At the PBE level, columbite titanium(IV) oxide(100) (t_film = 6.9 Å) shows a mean distance to the nearest neighbour of 1.847 Å, a distance between the film's outermost nuclei of 6.641 Å and a shortest distance between two atoms of 1.781 Å.
At the PBE+D3(BJ) level, a two-dimensional crystal of rhombohedral antimony(III) selenide (2-layer) shows a mean distance to the nearest neighbour of 2.833 Å, a height between the outermost atoms of 16.28 Å and a mean spacing of the layers of 9.405 Å.
According to PBE, the (010) surface of SnGe2SeTe2 in P3m1 (4.2 Å film) has a mean distance to the nearest neighbour of 2.741 Å, a distance between the film's outermost nuclei of 2.236 Å and a shortest distance between two atoms of 2.602 Å.
At the PBE level, the (100) surface of Mg3NP in Pnma (11.8 Å film) shows a mean distance to the nearest neighbour of 2.181 Å, a distance between the film's outermost nuclei of 10.71 Å and a shortest distance between two atoms of 2.017 Å.
According to PBEsol, the (001) surface plane of monoclinic MnWO4 (manganese tungsten oxide) in P2/c, No. 13 (t_film = 10.0 Å) has a mean distance to the nearest neighbour of 1.862 Å, a distance between the film's outermost nuclei of 9.469 Å and a shortest distance between two atoms of 1.779 Å.
At the r2SCAN level, tetragonal barium dioxide(001) (t_film = 6.9 Å) shows a mean distance to the nearest neighbour of 1.874 Å, a distance between the film's outermost nuclei of 4.902 Å and a shortest distance between two atoms of 1.490 Å.
According to r2SCAN, the (001) surface of HfO2 in Pbca (5.0 Å film) has a mean distance to the nearest neighbour of 1.998 Å, a distance between the film's outermost nuclei of 4.197 Å and a shortest distance between two atoms of 1.939 Å.
At the PBEsol level, a (10-10) thin film of SnCu intermetallic (roughly 11 Å in thickness, outermost Sn sites occupied by Al) shows a mean distance to the nearest neighbour of 2.521 Å, a height between the outermost atoms of 8.081 Å and a distance from a replaced site to the nearest atom of the rest of the film of 2.449 Å.
According to rev-vdW-DF2, monoclinic HfPtS4 (hafnium platinum sulfide) in P2/m, No. 10 (remark: doubtful: the cell's symmetry or starting geometry may have kept it from a lower structure) has a mean distance to the nearest neighbour of 2.452 Å and a mean spacing of the layers of 5.736 Å.
At the PBE level, WZ indium monoarsenide(11-20) (t_film = 6.5 Å) shows a mean distance to the nearest neighbour of 2.656 Å, a distance between the film's outermost nuclei of 4.834 Å and a shortest distance between two atoms of 2.633 Å.
At the PBE+D3(BJ) level, a two-dimensional crystal of tetragonal BaSnF4 (barium tin tetrafluoride) in P4/nmm, No. 129 (2-layer) shows a mean distance to the nearest neighbour of 2.345 Å, a height between the outermost atoms of 19.14 Å and a mean spacing of the layers of 10.86 Å.
According to PBEsol, monoclinic Cd4SSeTe2(010) in Cm, No. 8 (t_film = 11.0 Å) has a mean distance to the nearest neighbour of 2.598 Å, a distance between the film's outermost nuclei of 9.634 Å and a shortest distance between two atoms of 2.456 Å.
At the PBEsol level, the (0001) surface of Li2MnO2 in P-3m1 (20.9 Å film) shows a mean distance to the nearest neighbour of 1.996 Å, a distance between the film's outermost nuclei of 19.54 Å and a shortest distance between two atoms of 1.934 Å.
At the rev-vdW-DF2 level, a two-dimensional crystal of monoclinic CoPAs2Cl2 in C2, No. 5 (2-layer) shows a mean distance to the nearest neighbour of 2.231 Å, a height between the outermost atoms of 11.16 Å and a mean spacing of the layers of 6.641 Å.
At the PBEsol level, the (100) surface plane of tetragonal ZrLi intermetallic in P4/nmm, No. 129 (t_film = 9.0 Å) shows a mean distance to the nearest neighbour of 2.930 Å, a distance between the film's outermost nuclei of 8.865 Å and a shortest distance between two atoms of 2.875 Å.
At the PBE level, the (10-10) surface of InAlN2 in R-3m (4.5 Å film) shows a mean distance to the nearest neighbour of 1.971 Å, a distance between the film's outermost nuclei of 7.479 Å and a shortest distance between two atoms of 1.764 Å.